Within HSE06 hybrid DFT, VBaO3 (space group P1, no. 1) is found to have a calculated least direct gap of 1.76 eV.

RhPd2Al3 (space group P-3m1) was studied in r2SCAN meta-GGA, where its permittivity at 633 nm (ε1) equals -5.1 and its permittivity at 633 nm (ε2) equals 5.7.